DFT results

Within DFT-r2SCAN, V substituting for Sn (site 2 of 3) in HfSn3O8 (Pmmm) (1 in 6) is found to have a M_tot per cell of 1 μB and a largest local magnetic moment (spin contribution) of 1.010 μB.